First-principles data

At the r2SCAN meta-GGA level, an ordered alloy formed by replacing 1 out of every 8 Al atoms with Ga in AlN (aluminum nitride) (space group P63mc) (wurtzite, charge-neutral Al7GaN8 supercell, space group P3m1, uniaxial tension along [0001], other stress components relaxed) shows an Al-N bond length (most elongated bond of this type) under a tensile strain of 12.5% of 2.127 Å, an Al-N bond length (most elongated bond of this type) under a tensile strain of 15% of 2.239 Å, an Al-N bond length (most elongated bond of this type) under a tensile strain of 16.2% of 2.297 Å and an Al-N bond length (most elongated bond of this type) under a tensile strain of 17.5% of 2.374 Å.